orthorhombic In$_{4}$AlP$_{4}$As in Imm2 by GGA-PBEsol => lowest optical-branch frequency at the BZ center (negative for an imaginary mode) 49.63 cm⁻¹
tetragonal CuMnAs in P4/nmm, -2% biaxial strain in the (001) plane by r2SCAN meta-GGA (remark: not the ground state; doubtful: it relaxed to a cell whose proportions differ from the given one's by over 8%) => lowest optical-branch frequency at the BZ center (negative for an imaginary mode) 67.35 cm⁻¹
tetragonal BaPbO$_{3}$, -2% biaxial strain in the (100) plane by MACE-MPA-0 (machine-learned potential) => lowest optical-branch frequency at the BZ center (negative for an imaginary mode) -82.82 cm⁻¹
6H-PbI$_{2}$ by DFT-LDA => lowest optical-branch frequency at the BZ center (negative for an imaginary mode) 14.33 cm⁻¹
LiLa2AuO2Se2 in P-4m2 by MACE-MPA-0 (machine-learned potential) => lowest optical-branch frequency at the BZ center (negative for an imaginary mode) 23.84 cm⁻¹
Hf2Mn3Fe in R-3m, +2% uniaxial strain along [0001] by SevenNet-l3i5 (machine-learned potential) => lowest optical-branch frequency at the BZ center (negative for an imaginary mode) 98.57 cm⁻¹
rhombohedral Tl$_{2}$CdPbBr$_{6}$ in R3 by SevenNet-l3i5 (machine-learned potential) => lowest optical-branch frequency at the BZ center (negative for an imaginary mode) 27.15 cm⁻¹
triclinic CuSnF$_{6}$ in P$\bar{1}$ by HSE06 hybrid DFT => lowest optical-branch frequency at the BZ center (negative for an imaginary mode) 78.36 cm⁻¹
wurtzite Si$_{0.5}$Ge$_{0.5}$ in P6$_{3}$mc, at 4 GPa by WC => lowest optical-branch frequency at the BZ center (negative for an imaginary mode) 57.85 cm⁻¹
rhombohedral LaLuSbTe in R3m by MACE-MPA-0 (machine-learned potential) => lowest optical-branch frequency at the BZ center (negative for an imaginary mode) 85.12 cm⁻¹
Zr2SSeTe2 in P3m1, +0.8% uniaxial strain along [11-20] by rVV10 => lowest optical-branch frequency at the BZ center (negative for an imaginary mode) 18.94 cm⁻¹
Y4Au3Li in P4/mmm by HSE06 hybrid DFT => lowest optical-branch frequency at the BZ center (negative for an imaginary mode) 39.07 cm⁻¹
ceria (CeO$_{2}$), -0.75% uniaxial strain along [001] by GGA-PBEsol => lowest optical-branch frequency at the BZ center (negative for an imaginary mode) 282.7 cm⁻¹
tetragonal WCu$_{4}$ in I4/mmm by MACE-MPA-0 (machine-learned potential) => lowest optical-branch frequency at the BZ center (negative for an imaginary mode) 82.04 cm⁻¹
cubic AgInC$_{4}$N$_{4}$ in P$\bar{4}$3m, at 3 GPa by r2SCAN meta-GGA => lowest optical-branch frequency at the BZ center (negative for an imaginary mode) -77.73 cm⁻¹, mean electronic dielectric constant ε$_{∞}$ 2.309, mean long-wavelength refractive index 1.520, birefringence (n$_{e}$ − n$_{o}$) 0.000
rhombohedral Ga$_{4}$PAsSb$_{2}$ in R3m, at 4.5 GPa by GGA-PBEsol => lowest optical-branch frequency at the BZ center (negative for an imaginary mode) 35.40 cm⁻¹
rhombohedral BaRuPb$_{2}$O$_{6}$ in R$\bar{3}$ by r2SCAN meta-GGA => lowest optical-branch frequency at the BZ center (negative for an imaginary mode) 70.65 cm⁻¹
antiperovskite Sr$_{3}$SnO in Pm$\bar{3}$m, +1.2% biaxial strain in the (001) plane by N12 => lowest optical-branch frequency at the BZ center (negative for an imaginary mode) 86.33 cm⁻¹
Sn2GeSi7 in Imm2 by r2SCAN meta-GGA => lowest optical-branch frequency at the BZ center (negative for an imaginary mode) 58.77 cm⁻¹, Tr(κ$_{L}$)/3 at 300 K 34.61 W/m·K, mean phonon thermal conductivity κ$_{ph}$ at 300 K, excluding phonon-isotope scattering 38.00 W/m·K
trigonal MnSe$_{2}$ in P$\bar{3}$m1, on the lattice of MnS2 by r2SCAN+rVV10 => lowest optical-branch frequency at the BZ center (negative for an imaginary mode) 151.1 cm⁻¹
monoclinic Hg$_{3}$In$_{3}$As$_{2}$PSe$_{3}$ in Cm, +4.5% biaxial strain in the (010) plane by r2SCAN meta-GGA => lowest optical-branch frequency at the BZ center (negative for an imaginary mode) 25.70 cm⁻¹
orthorhombic WSnO$_{4}$ by GGA-PBEsol => lowest optical-branch frequency at the BZ center (negative for an imaginary mode) 27.19 cm⁻¹
cubic TaIrTiAl in F$\bar{4}$3m by r2SCAN meta-GGA (remark: not the ground state) => lowest optical-branch frequency at the BZ center (negative for an imaginary mode) 145.8 cm⁻¹
monoclinic ordered Sr$_{0.5}$Ca$_{0.5}$O$_{2}$ in P2/c by HSEsol => lowest optical-branch frequency at the BZ center (negative for an imaginary mode) 99.41 cm⁻¹